DFT results

Calculations on MnP-type tungsten phosphide with RPBE//rev-vdW-DF2 (remark: not checked against measurements) yield a ΔHf(298 K) from W(s) and P(s, black), harmonic approximation of -0.358 eV/atom.

Calculations on skutterudite iridium triphosphide (space group Im-3, no. 204) with rev-vdW-DF2 (remark: not checked against measurements) yield a ΔHf(298 K) from Ir(s) and P(s, black), harmonic approximation of -0.650 eV/atom.

With optB88-vdW//rev-vdW-DF2, we obtain for MnP-type iridium monosilicide (remark: has imaginary modes) a formation enthalpy at 298 K including harmonic vibrational contributions of -0.603 eV/atom.

With rev-vdW-DF2, we obtain for TiP-type hafnium phosphide (remark: not checked against measurements) a ΔHf(298 K) from Hf(s) and P(s, black), harmonic approximation of -1.333 eV/atom.

With RPBE//rev-vdW-DF2, we obtain for Ni4B3 (space group Pnma) (remark: not checked against measurements) a formation enthalpy at 298 K including harmonic vibrational contributions of -0.278 eV/atom.

With RPBE//rev-vdW-DF2, we obtain for rock-salt scandium phosphide (remark: not checked against measurements) a ΔHf(298 K) from Sc(s) and P(s, black), harmonic approximation of -1.500 eV/atom.

With rev-vdW-DF2, we obtain for AlB2-type vanadium diboride (remark: not checked against measurements) a formation enthalpy at 298 K including harmonic vibrational contributions of -0.752 eV/atom.

Calculations on cobalt monoxide (space group R3m, no. 160) with rev-vdW-DF2 (remark: not checked against measurements; has imaginary modes; open d shells are described poorly without a U) yield a ΔfH at T = 298 K, harmonic, referenced to Co(s) + O2(g) at p(O2) = 1 bar of -0.786 eV/atom.

With RPBE//rev-vdW-DF2, we obtain for Ta4N5 (space group I4/m, no. 87) (remark: not checked against measurements) a ΔfH at T = 298 K, harmonic, referenced to Ta(s) + N2(g) at p(N2) = 1 bar of -0.895 eV/atom.

With RPBE//rev-vdW-DF2, we obtain for tantalum pentaiodide (space group Pnma, no. 62) (remark: not checked against measurements) a ΔfH at T = 298 K, harmonic, referenced to Ta(s) + I2(g) at p(I2) = 1 bar of -0.429 eV/atom.

With r2SCAN+rVV10//rev-vdW-DF2, we obtain for NiO (space group R-3m) (remark: not checked against measurements; open d shells are described poorly without a U) a ΔfH at T = 298 K, harmonic, referenced to Ni(s) + O2(g) at p(O2) = 1 bar of -1.253 eV/atom.

With r2SCAN+rVV10//rev-vdW-DF2, we obtain for monoclinic molybdenum dioxide (space group P2_1/c, no. 14) (remark: not checked against measurements) a ΔfH at T = 298 K, harmonic, referenced to Mo(s) + O2(g) at p(O2) = 1 bar of -2.149 eV/atom.

Calculations on Cu3P (space group P63cm) with RPBE//rev-vdW-DF2 (remark: not checked against measurements) yield a ΔHf(298 K) from Cu(s) and P(s, black), harmonic approximation of -0.034 eV/atom.

With RPBE//rev-vdW-DF2, we obtain for Nb3Si2 (space group P4/mbm) a formation enthalpy at 298 K including harmonic vibrational contributions of -0.644 eV/atom.

Calculations on Sc4C3 (space group I-43d, no. 220) with optB88-vdW//rev-vdW-DF2 (remark: not checked against measurements) yield a formation enthalpy at 298 K including harmonic vibrational contributions of -0.670 eV/atom.

With RPBE//rev-vdW-DF2, we obtain for Zr3O (space group R-3c, no. 167) (remark: not checked against measurements) a ΔfH at T = 298 K, harmonic, referenced to Zr(s) + O2(g) at p(O2) = 1 bar of -1.286 eV/atom.

With r2SCAN+rVV10//rev-vdW-DF2, we obtain for CdI2-type vanadium diiodide (remark: not checked against measurements; open d shells are described poorly without a U) a ΔfH at T = 298 K, harmonic, referenced to V(s) + I2(g) at p(I2) = 1 bar of -1.115 eV/atom.

With RPBE//rev-vdW-DF2, we obtain for ruthenium(III) bromide (space group P6_3/mcm, no. 193) (remark: not checked against measurements; has imaginary modes; open d shells are described poorly without a U) a ΔfH at T = 298 K, harmonic, referenced to Ru(s) + Br2(g) at p(Br2) = 1 bar of -0.254 eV/atom.

With RPBE//rev-vdW-DF2, we obtain for γ-Nb4N3 (space group I4/mmm, no. 139) (remark: not checked against measurements) a ΔfH at T = 298 K, harmonic, referenced to Nb(s) + N2(g) at p(N2) = 1 bar of -0.838 eV/atom.

With r2SCAN+rVV10//rev-vdW-DF2, we obtain for δ-molybdenum mononitride (space group P6_3mc, no. 186) (remark: not checked against measurements) a ΔfH at T = 298 K, harmonic, referenced to Mo(s) + N2(g) at p(N2) = 1 bar of -0.588 eV/atom.

Calculations on rutile-type nickel difluoride with RPBE//rev-vdW-DF2 (remark: not checked against measurements; open d shells are described poorly without a U) yield a ΔfH at T = 298 K, harmonic, referenced to Ni(s) + F2(g) at p(F2) = 1 bar of -1.634 eV/atom.

With r2SCAN+rVV10//rev-vdW-DF2, we obtain for Ni5P2 (space group P6_3cm, no. 185) (remark: not checked against measurements; has imaginary modes) a ΔHf(298 K) from Ni(s) and P(s, black), harmonic approximation of -0.470 eV/atom.

Calculations on C54 RuAl2 with rev-vdW-DF2 yield a formation enthalpy at 298 K including harmonic vibrational contributions of -0.681 eV/atom.

With r2SCAN+rVV10//rev-vdW-DF2, we obtain for alpha-aluminum trifluoride (space group R-3c, no. 167) (remark: not checked against measurements) a ΔfH at T = 298 K, harmonic, referenced to Al(s) + F2(g) at p(F2) = 1 bar of -3.890 eV/atom.

Calculations on ruthenium(VIII) oxide (space group P-43n, no. 218) with RPBE//rev-vdW-DF2 (remark: not checked against measurements) yield a ΔfH at T = 298 K, harmonic, referenced to Ru(s) + O2(g) at p(O2) = 1 bar of -0.620 eV/atom.

With r2SCAN+rVV10//rev-vdW-DF2, we obtain for PdAl2 (space group Fm-3m) (remark: counts from a falsely ferromagnetic state of an element) a formation enthalpy at 298 K including harmonic vibrational contributions of -0.612 eV/atom.

With RPBE//rev-vdW-DF2, we obtain for anti-CdI2-type dititanium oxide (remark: not checked against measurements) a ΔfH at T = 298 K, harmonic, referenced to Ti(s) + O2(g) at p(O2) = 1 bar of -1.656 eV/atom.

Calculations on fluorite-type platinum dialuminide (space group Fm-3m, no. 225) with optB88-vdW//rev-vdW-DF2 yield a formation enthalpy at 298 K including harmonic vibrational contributions of -0.958 eV/atom.

With rev-vdW-DF2, we obtain for Zr3Al (space group Pm-3m) a formation enthalpy at 298 K including harmonic vibrational contributions of -0.311 eV/atom.

Calculations on α-quartz silicon dioxide with RPBE//rev-vdW-DF2 (remark: not checked against measurements) yield a ΔfH at T = 298 K, harmonic, referenced to Si(s) + O2(g) at p(O2) = 1 bar of -2.575 eV/atom.

Calculations on MoAl5 (space group P6322) with RPBE//rev-vdW-DF2 yield a formation enthalpy at 298 K including harmonic vibrational contributions of -0.231 eV/atom.

With rev-vdW-DF2, we obtain for D022 NbAl3 (space group I4/mmm) a formation enthalpy at 298 K including harmonic vibrational contributions of -0.416 eV/atom.